compound, space group, functional, result
ZrSi3, "P4/mmm, tetragonal", r²SCAN, ΔE_f -0.16 eV per atom
CaSrSi, "F-43m, cubic", LAK, density 2.54 g/cm³; formation energy ΔE_cp relative to the most competing phases 54 meV/atom